Computed values

Within PBEsol on HSE06 geometries, W on Ti's site in rutile TiO2 [P42/mnm] (charge +1, spin 1/2, about D2h symmetry, nucleus: O with 2 Ti at 1.96 to 2.00 Å and 1 W at 1.98 Å, 1.98 Å from the atom with the most spin, mean of 4 alike) is found to have an a_iso(¹⁷O) of 2.92 MHz, an axial component of the ¹⁷O hyperfine tensor, (A∥ − A_iso)/2 of -4.34 MHz and a N↑ − N↓ in the atom's Voronoi cell of 0.034 electrons.

Within DD-PBE0 on HSE06 geometries, Zr on Al's site in α-Al2O3 [R-3c] (charge 0, spin 1/2, about C1 symmetry, nucleus: O with 3 Al at 1.82 to 1.94 Å and 1 Zr at 2.09 Å, 2.09 Å from the atom with the most spin) is found to have an a_iso(¹⁷O) of -0.35 MHz, an axial component of the ¹⁷O hyperfine tensor, (A∥ − A_iso)/2 of -5.28 MHz, a ¹⁷O quadrupole coupling constant of -2.71 MHz and a N↑ − N↓ in the atom's Voronoi cell of 0.062 electrons.

In on Hf's site next to a vacancy of O in monoclinic HfO2 [P21/c] (charge 0, spin 1/2, on the O site with 3 Hf at a mean 2.08 Å, about C1 symmetry, nucleus: O with 2 Hf at 1.99 to 2.03 Å and 1 In at 2.21 Å, 2.21 Å from the atom with the most spin) was studied in DD-PBE0 on HSE06 geometries (remark: this charge is never the stable one), where its a_iso(¹⁷O) equals -38.1 MHz, its axial component of the ¹⁷O hyperfine tensor, (A∥ − A_iso)/2 equals -12.4 MHz, its ¹⁷O quadrupole coupling constant equals -2.00 MHz and its N↑ − N↓ in the atom's Voronoi cell equals 0.083 electrons.

O_C in carbon (C) [Fd-3m, no. 227] (charge -1, spin 1/2, about Cs symmetry, nucleus: O with 2 C at 1.39 Å, part of the defect, 2.03 Å from the atom with the most spin) was studied in DD-PBE0 on HSE06 geometries, where its a_iso(¹⁷O) equals -21.1 MHz, its axial component of the ¹⁷O hyperfine tensor, (A∥ − A_iso)/2 equals -14.4 MHz, its ¹⁷O quadrupole coupling constant equals -12.5 MHz and its N↑ − N↓ in the atom's Voronoi cell equals 0.096 electrons.

Within PBEsol on HSE06 geometries, N_O in magnesium oxide (MgO) (charge 0, spin 1/2, about D3d symmetry, nucleus: O with 6 Mg at 2.10 Å, 5.94 Å from the atom with the most spin, mean of 6 alike) is found to have an a_iso(¹⁷O) of -0.30 MHz, an axial component of the ¹⁷O hyperfine tensor, (A∥ − A_iso)/2 of -0.52 MHz, a ¹⁷O quadrupole coupling constant of -0.09 MHz and a N↑ − N↓ in the atom's Voronoi cell of 0.003 electrons.

B_Si-H_i in sinoite (disilicon dinitride oxide) (charge -1, spin 1/2, about C1 symmetry, nucleus: O with 1 B at 1.48 Å and 1 Si at 1.60 Å, 2.29 Å from the atom with the most spin) was studied in HSE06 (remark: this charge is never the stable one), where its a_iso(¹⁷O) equals -22.0 MHz, its axial component of the ¹⁷O hyperfine tensor, (A∥ − A_iso)/2 equals -7.06 MHz, its ¹⁷O quadrupole coupling constant equals -6.61 MHz, its asymmetry parameter η equals 0.10, its N↑ − N↓ in the atom's Voronoi cell equals 0.037 electrons and its site-projected net spin of s character (PAW sphere) equals 0.003 electrons.

Ti_Zr in monoclinic zirconia [P2_1/c, no. 14] (charge -2, spin 1, about C1 symmetry, nucleus: O with 3 Zr at 2.11 to 2.20 Å and 1 Ti at 2.26 Å, 2.26 Å from the atom with the most spin) was studied in DD-PBE0 on HSE06 geometries, where its a_iso(¹⁷O) equals 1.90 MHz, its axial component of the ¹⁷O hyperfine tensor, (A∥ − A_iso)/2 equals -0.92 MHz, its ¹⁷O quadrupole coupling constant equals -0.60 MHz and its N↑ − N↓ in the atom's Voronoi cell equals 0.037 electrons.

Al_Hf-V_O in ordered Hf0.5Zr0.5O2 [Pc, no. 7] (polar orthorhombic phase, Hf and Zr in alternate (001) planes, charge +2, spin 1/2, on the O site with 2 Hf and 2 Zr at a mean 2.19 Å, about C1 symmetry, nucleus: O with 1 Al at 1.96 Å, 1 Hf at 2.05 Å and 1 Zr at 2.19 Å, 2.39 Å from the atom with the most spin) was studied in DD-PBE0 on HSE06 geometries, where its a_iso(¹⁷O) equals -35.3 MHz, its axial component of the ¹⁷O hyperfine tensor, (A∥ − A_iso)/2 equals -31.1 MHz, its ¹⁷O quadrupole coupling constant equals -2.22 MHz and its N↑ − N↓ in the atom's Voronoi cell equals 0.187 electrons.